First-principles data

PBEsol on HSE06 geometries run on slab of Al0.25Ga0.75N with Si3N4-covered polar faces, N vacancy (charge 0; spin moment 1 μB; 3.7 Å into the amorphous Si3N4 from the interface at the N face (000-1) of Al0.25Ga0.75N; nearest its centre are Si at 1.1 Å, Si at 2.2 Å and Si at 2.3 Å) in a stack (remark: atoms' shifts narrowly missed their lab check; one small model of the interface; the carrier is trapped on other atoms nearby) finished: defect-induced initial-state ΔE_B(N 1s) for one atom at a distance of 2.9 Å from the defect center = 0.01 eV, defect-induced initial-state ΔE_B(Si 2p) for one atom at a distance of 3.1 Å from the defect center = 0.17 eV, defect-induced initial-state ΔE_B(N 1s) for one atom at a distance of 3.2 Å from the defect center = -0.25 eV, initial-state ΔBE(N 1s) due to the defect (single atom, lower ΔBE of 2 site types 3.3 Å from defect center) = -0.35 eV, defect-induced ΔE_B(N 1s) (initial state, one atom 3.3 Å from the defect center, higher of 2 distinct values there) = -0.03 eV, defect-induced initial-state ΔE_B(Si 2p) for one atom at a distance of 3.3 Å from the defect center = 0.24 eV